We ran r2SCAN on palladium gold selenide (Pd2AuSe3) (P-3m1, trigonal) and found that its plasma energy is 2.98 eV, its root-mean-square Fermi velocity is 5.00 ×10⁵ m/s, its ρλ is 30.9 ×10⁻¹⁶ Ω m², its minimum unscreened plasma frequency is 2.21 eV, its highest plasma frequency ωp in any direction is 3.30 eV and its ρλ product along the best axis is 26.6 ×10⁻¹⁶ Ω m².

When Sr2Zn3InGe4 (P-4m2) is calculated with r2SCAN, the plasma energy is 4.96 eV, the root-mean-square Fermi velocity is 10.6 ×10⁵ m/s, the ρλ is 24.1 ×10⁻¹⁶ Ω m², the minimum unscreened plasma frequency is 0.93 eV, the highest plasma frequency ωp in any direction is 6.03 eV and the ρλ product along the best axis is 16.4 ×10⁻¹⁶ Ω m².

We ran r2SCAN on PdPt12Zn3 (P4/mmm) and found that its plasma energy is 4.80 eV, its root-mean-square Fermi velocity is 4.03 ×10⁵ m/s, its ρλ is 9.53 ×10⁻¹⁶ Ω m², its minimum unscreened plasma frequency is 4.61 eV, its highest plasma frequency ωp in any direction is 4.90 eV and its ρλ product along the best axis is 9.00 ×10⁻¹⁶ Ω m².

When Zr5Mn4Zn intermetallic (P4/mmm, tetragonal) is calculated with r2SCAN, the plasma energy is 2.99 eV, the root-mean-square Fermi velocity is 3.45 ×10⁵ m/s, the ρλ is 20.4 ×10⁻¹⁶ Ω m², the minimum unscreened plasma frequency is 1.07 eV, the highest plasma frequency ωp in any direction is 3.59 eV and the ρλ product along the best axis is 14.4 ×10⁻¹⁶ Ω m².

We ran r2SCAN+U on thallium strontium iron oxide (TlSr4Fe2O9) (Fmm2, orthorhombic) and found that its plasma energy is 1.45 eV, its root-mean-square Fermi velocity is 2.96 ×10⁵ m/s, its ρλ is 87.6 ×10⁻¹⁶ Ω m², its minimum unscreened plasma frequency is 0.02 eV, its highest plasma frequency ωp in any direction is 1.78 eV and its ρλ product along the best axis is 58.3 ×10⁻¹⁶ Ω m².

When Ce2Ir3Si5 (Ibam) is calculated with r2SCAN, the plasma energy is 1.36 eV, the root-mean-square Fermi velocity is 1.44 ×10⁵ m/s, the ρλ is 46.7 ×10⁻¹⁶ Ω m², the minimum unscreened plasma frequency is 0.88 eV, the highest plasma frequency ωp in any direction is 1.94 eV and the ρλ product along the best axis is 28.0 ×10⁻¹⁶ Ω m².

When Sr2Pt6SiB (R-3m, rhombohedral) is calculated with r2SCAN, the plasma energy is 3.43 eV, the root-mean-square Fermi velocity is 6.13 ×10⁵ m/s, the ρλ is 27.4 ×10⁻¹⁶ Ω m², the minimum unscreened plasma frequency is 2.90 eV, the highest plasma frequency ωp in any direction is 3.66 eV and the ρλ product along the best axis is 24.3 ×10⁻¹⁶ Ω m².

When La2NiAu3Sn4 intermetallic (P-4m2, tetragonal) is calculated with r2SCAN, the plasma energy is 4.34 eV, the root-mean-square Fermi velocity is 6.09 ×10⁵ m/s, the ρλ is 17.1 ×10⁻¹⁶ Ω m², the minimum unscreened plasma frequency is 3.25 eV, the highest plasma frequency ωp in any direction is 4.79 eV and the ρλ product along the best axis is 13.9 ×10⁻¹⁶ Ω m².

We ran r2SCAN+rVV10 on lanthanum bismuth arsenide (La6BiAs5) (C2/m, monoclinic) and found that its plasma energy is 0.59 eV, its root-mean-square Fermi velocity is 3.18 ×10⁵ m/s, its ρλ is 486 ×10⁻¹⁶ Ω m², its minimum unscreened plasma frequency is 0.58 eV, its highest plasma frequency ωp in any direction is 0.60 eV and its ρλ product along the best axis is 480 ×10⁻¹⁶ Ω m².

When Pd2MnGa intermetallic (I4/mmm, tetragonal) is calculated with r2SCAN, the plasma energy is 4.65 eV, the root-mean-square Fermi velocity is 5.61 ×10⁵ m/s, the ρλ is 14.0 ×10⁻¹⁶ Ω m², the minimum unscreened plasma frequency is 3.63 eV, the highest plasma frequency ωp in any direction is 5.08 eV and the ρλ product along the best axis is 12.5 ×10⁻¹⁶ Ω m².

When CaV2As2 (I4/mmm) is calculated with r2SCAN, the plasma energy is 3.04 eV, the root-mean-square Fermi velocity is 3.44 ×10⁵ m/s, the ρλ is 20.7 ×10⁻¹⁶ Ω m², the minimum unscreened plasma frequency is 1.49 eV, the highest plasma frequency ωp in any direction is 3.57 eV and the ρλ product along the best axis is 15.6 ×10⁻¹⁶ Ω m².

When ScPt2Al4 intermetallic (Pnma, orthorhombic) is calculated with r2SCAN, the plasma energy is 4.06 eV, the root-mean-square Fermi velocity is 4.83 ×10⁵ m/s, the ρλ is 15.5 ×10⁻¹⁶ Ω m², the minimum unscreened plasma frequency is 2.09 eV, the highest plasma frequency ωp in any direction is 5.99 eV and the ρλ product along the best axis is 7.70 ×10⁻¹⁶ Ω m².